Calculations on a shorted capacitor of wurtzite Al0.67Sc0.33N (0001) on Pt(111) and under Hf-ended HfN(111) (8 cation planes thick, ordered alloy with zigzag chains of the rarer cation, fcc Pt and rock-salt HfN strained to fit the film, abrupt single-domain model, polarized toward the top interface, planes counted from the interface that the polarization points away from) with r2SCAN+rVV10 (remark: not checked against measurements) yield a mean cation Bader charge in cation plane 1 of 2.23 e, a mean cation Bader charge in cation plane 2 of 2.23 e, a mean cation Bader charge in cation plane 3 of 2.23 e, a mean cation Bader charge in cation plane 4 of 2.23 e, a mean cation Bader charge in cation plane 5 of 2.23 e and a mean cation Bader charge in cation plane 6 of 2.23 e.
Calculations on a surface Si atom (bonded to 2 O and C, and to O of the adsorbate; 0.1 Å below the adsorbate-free surface's top heavy atom) beside intact adsorbed OH on am-SiO<sub>2</sub> with a surface concentration of 4.1 Si-CH<sub>3</sub> moieties per nm² (coverage 0.69 per nm²) with r2SCAN+rVV10 (remark: one small patch, and a learned potential made the glass; at best metastable, as a reacted form is lower; a bond of the surface opens) yield a bond length Si-O of 1.64 Å, a bond length Si-C of 1.84 Å and a bond length Si-O (to the adsorbate) of 1.63 Å.
With r2SCAN with HSE06 band edges, we obtain for the point defect Au<sub>i</sub> in ordered PbZr<sub>0.5</sub>Ti<sub>0.5</sub>O<sub>3</sub> [R3m, No. 160] (remark: a lower state may be missing; a further charge may be stable) a highest stable charge of 5 e and a lowest stable charge of -1 e.
Calculations on strontium fluoride [Fm-3m, No. 225] (fluorite-type structure, in shear on (111) along [11-2], other stresses relaxed) with PBEsol yield a true shear stress (at 1.4% shear strain) of 0.51 GPa, a true shear stress (at 3.5% shear strain) of 1.27 GPa, a true shear stress (at 7% shear strain) of 2.56 GPa, a true shear stress (at 10.5% shear strain) of 3.84 GPa, a true shear stress (at 14% shear strain) of 5.11 GPa and a true shear stress (at 17.5% shear strain) of 6.36 GPa.